ordered Hf0.5Ti0.25Zr0.25N (P2/m) | MACE-MPA-0 (machine-learned potential) | Hill shear modulus: 135.9 GPa | aggregate Young's modulus Y (VRH): 348.0 GPa | Poisson's ratio (Voigt–Reuss–Hill average): 0.281 | isotropic aggregate V_P: 6.652 km s⁻¹ | transverse sound velocity v_t of the polycrystalline aggregate: 3.673 km s⁻¹ | Θ_D (elastic): 541.7 K
Pd2 Sc3 Zn1 (P4/mmm) | optB88-vdW | cell volume per atom: 18 Å³ per atom
La6MoO12 (R-3), -0.75% biaxial strain in the (10-10) plane | HSE06 | calculated band gap: 3.7 eV
Ni1 Se4 Te1 (P-1) | rVV10 | formation enthalpy: 0.0 eV atom⁻¹